Within GGA-PBEsol, ZnPt₄Cr (P4/mmm) (remark: not the ground state; without LO-TO splitting) is found to have a highest zone-center phonon of 280 cm⁻¹.
BiAuCs₂ (Cmcm) was studied in HSE, where its theoretical band gap equals 1.30 eV.